Computed values

As measured, Fe2O3 (R-3c) has a smallest direct gap of 2.58 eV (corundum, photoelectrochemical spectral response). DFT-r2SCAN gives α-ferric oxide a computed min. direct gap of 1.54 eV.
DFT-HSE06 gives MgGaAsS in R3m a computed min. direct gap of 1.96 eV and a computed band gap including spin-orbit coupling of 1.85 eV.
DFT-HSE06 gives GaGePN₄ in R3 a computed min. direct gap of 4.88 eV.
DFT-HSE06 gives V₂MoO₆ in P4₂/mnm a computed min. direct gap of 0.19 eV.
DFT-HSE06 gives AuAlTe₂ in Ibam a computed min. direct gap of 1.41 eV.
DFT-HSE06 predicts that NaBaHgBi in F4̄3m has a computed min. direct gap of 1.10 eV.
DFT-HSE06 gives NaAgZn₄Sc₂O₈ in P3̄m1 a computed min. direct gap of 2.81 eV.
DFT-HSE06 gives Rb5CuAs2 in P63/mmc a computed min. direct gap of 0.90 eV.
DFT-HSE06 gives Rb₂CdZn₂GeTe₆ in P2₁2₁2₁ a computed min. direct gap of 0.62 eV.
DFT-r2SCAN gives LiBaAgSiTe₄ in I4̄ a computed min. direct gap of 0.65 eV.
Measurements on LiF (rock salt, Fm-3m) find a band gap of 13.7 eV (mostly low-temperature values). DFT-HSE06 gives wurtzite LiF in P63mc a computed min. direct gap of 10.02 eV.
r2SCANh predicts that Ba₂Ti₂NF₉ in P1̄ has a computed min. direct gap of 4.36 eV, a computed band gap including spin-orbit coupling of 4.36 eV, a ρ of 4.52 g cm⁻³ and an energy above the convex hull of competing phases of 42 meV per atom.
DFT-HSE06 gives Pb3Bi2Te6 in P3112 a computed min. direct gap of 1.12 eV.
DFT-HSE06 gives Ni₂Cr₂Ge₂O₉ in P3̄c1 a computed min. direct gap of 4.59 eV, a computed band gap including spin-orbit coupling of 4.46 eV, a ρ of 5.96 g cm⁻³ and an energy above the convex hull of competing phases of 48 meV per atom.